Calculations on Cd substituting for Al (next to 6 Al, 4 Co and 4 Cu) in RuCoCu2Al4 (space group P4mm) (1 in 16) with PBEsol+DMFT yield a largest persistent d-electron local moment in the paramagnet of 0.214 μB and a largest instantaneous d-shell magnetic moment of 1.348 μB.

With PBEsol+DMFT, we obtain for Fe$_{4}$Pt$_{3}$Cu$_{2}$ (space group C2/m) a largest persistent d-electron local moment in the paramagnet of 2.466 μB and a largest instantaneous d-shell magnetic moment of 2.729 μB.

With PBEsol+DMFT, we obtain for a $\mathrm{Ir_{V}}$ center in MgVO$_{3}$ (space group Cmcm) (1 in 6) a largest persistent d-electron local moment in the paramagnet of 1.016 μB and a largest instantaneous d-shell magnetic moment of 1.599 μB.

With PBEsol+DMFT, we obtain for a $\mathrm{V_{Mn}}^{0}$ center in MnFe$_{3}$Ni$_{4}$ (space group P2/m) (32-atom cell) a largest persistent d-electron local moment in the paramagnet of 3.434 μB and a largest instantaneous d-shell magnetic moment of 3.617 μB.

With PBEsol+DMFT, we obtain for the (10-11) surface of Y2Ni2Se (space group R-3m) (13.4 Å film) a largest persistent d-electron local moment in the paramagnet of 0.113 μB, a largest instantaneous d-shell magnetic moment of 1.010 μB and a quasiparticle mass enhancement factor m*/m$_{b}$ of 1.258.

With PBEsol+DMFT, we obtain for PdF$_{5}$ (space group C2/c) a largest persistent d-electron local moment in the paramagnet of 0.572 μB and a largest instantaneous d-shell magnetic moment of 1.328 μB.

Calculations on YMnGe (space group Pnma) with PBEsol+DMFT yield a largest persistent d-electron local moment in the paramagnet of 3.109 μB and a largest instantaneous d-shell magnetic moment of 3.362 μB.

With PBEsol+DMFT, we obtain for a $\mathrm{Co_{Ag}}$ center in AgInSe$_{2}$ (space group R$\bar{3}$m) (1 in 7) a largest persistent d-electron local moment in the paramagnet of 1.104 μB and a largest instantaneous d-shell magnetic moment of 1.550 μB.

Calculations on HfCo$_{2}$BGe (space group I4mm) with PBEsol+DMFT yield a largest persistent d-electron local moment in the paramagnet of 0.112 μB, a largest instantaneous d-shell magnetic moment of 1.406 μB and a quasiparticle mass enhancement factor m*/m$_{b}$ of 1.206.

Calculations on Zr$_{5}$CoSb$_{3}$ (space group P6$_{3}$/mcm) with PBEsol+DMFT yield a largest persistent d-electron local moment in the paramagnet of 0.298 μB and a largest instantaneous d-shell magnetic moment of 1.483 μB.

Calculations on a $\mathrm{Ca_{i}}^{0}$ center in CaPdO$_{3}$ (space group P6$_{3}$22) (30-atom cell) with PBEsol+DMFT yield a largest persistent d-electron local moment in the paramagnet of 0.521 μB and a largest instantaneous d-shell magnetic moment of 1.151 μB.

Calculations on NiAl (space group P2$_{1}$3) with PBEsol+DMFT yield a largest persistent d-electron local moment in the paramagnet of 0.000 μB, a largest instantaneous d-shell magnetic moment of 0.949 μB and a quasiparticle mass enhancement factor m*/m$_{b}$ of 1.156.

Calculations on a $\mathrm{Al_{Fe}}$ center in ZrFe$_{4}$Au (space group F$\bar{4}$3m) (1 in 16) with PBEsol+DMFT yield a largest persistent d-electron local moment in the paramagnet of 1.691 μB and a largest instantaneous d-shell magnetic moment of 2.317 μB.

With PBEsol+DMFT, we obtain for Ag$_{2}$MnCr$_{2}$S$_{6}$ (space group C2/m) a largest persistent d-electron local moment in the paramagnet of 3.264 μB and a largest instantaneous d-shell magnetic moment of 3.471 μB.

Calculations on Lu substituting for Mn in MnCo2Ge (space group Fm-3m) (1 in 8) with PBEsol+DMFT yield a largest persistent d-electron local moment in the paramagnet of 3.482 μB and a largest instantaneous d-shell magnetic moment of 3.651 μB.

Calculations on MoCoNi(11$\bar{2}$0) surface (space group P3m1) (5.2 Å film) with PBEsol+DMFT yield a largest persistent d-electron local moment in the paramagnet of 0.748 μB, a largest instantaneous d-shell magnetic moment of 1.830 μB and a quasiparticle mass enhancement factor m*/m$_{b}$ of 1.819.